Calculated properties

ordered Ba0.5Sr0.5Au5 [P6/mmm] / DFT-PBEsol (remark: doubtful: the k-mesh, or the interpolation on it, may be too coarse) / cell length a: 5.634 angstrom / lattice parameter c: 9.173 angstrom / mean nearest-neighbour distance: 2.880 angstrom / d_min(Au–first shell): 2.802 angstrom / maximum first-shell bond length around gold: 2.821 angstrom
ordered Ge0.5Si0.5C [P-6m2], -0.75% biaxial strain in the (0001) plane / PBE+D3(BJ) / cell length a: 3.137 angstrom / lattice parameter c: 6.690 angstrom / calculated density: 3.632 g/cc / mean nearest-neighbour distance: 1.811 angstrom / d_min(Ge–first shell): 1.811 angstrom / maximum first-shell bond length around germanium: 1.811 angstrom
baddeleyite-type TiO2 [P21/c], +0.8% biaxial strain in the (001) plane / DFT-PBEsol / cell length a: 4.822 angstrom / b: 4.905 angstrom / lattice parameter c: 4.981 angstrom / calculated density: 4.579 g/cc / mean nearest-neighbour distance: 1.924 angstrom / d_min(O–first shell): 1.882 angstrom; vs measured: unstrained TiO2 (akaogiite, P21/c): density = 4.72 g/cm³
TaW2 [Fmmm] / DFT-PBE / cell length a: 3.216 angstrom / b: 4.574 angstrom / lattice parameter c: 13.63 angstrom / calculated density: 18.18 g/cc / mean nearest-neighbour distance: 2.750 angstrom / d_min(Ta–first shell): 2.795 angstrom
Ga2NiPtPr [P2_1/c] / DFT-PBE / cell length a: 8.736 angstrom / b: 5.441 angstrom / lattice parameter c: 8.305 angstrom / lattice angle β of the conventional cell: 103.0 deg
Mn5FeSn2 [Amm2], at 10 GPa / DFT-PBEsol / cell length a: 4.161 angstrom / b: 5.272 angstrom / lattice parameter c: 9.125 angstrom / calculated density: 9.423 g/cc / mean nearest-neighbour distance: 2.460 angstrom / d_min(Sn–first shell): 2.635 angstrom
AlGaLi2O4 [C2/m] / DFT-PBEsol / cell length a: 9.686 angstrom / b: 2.856 angstrom / lattice parameter c: 4.960 angstrom / calculated density: 4.288 g/cc / mean nearest-neighbour distance: 1.976 angstrom / lattice angle β of the conventional cell: 99.74 deg
D022 Al3Ta / DFT-PBEsol / cell length a: 3.834 angstrom / lattice parameter c: 8.513 angstrom / calculated density: 6.949 g/cc / mean nearest-neighbour distance: 2.711 angstrom; vs measured: a = 3.84 Å (tI8), density = 6.92 g/cm³ (X-ray density)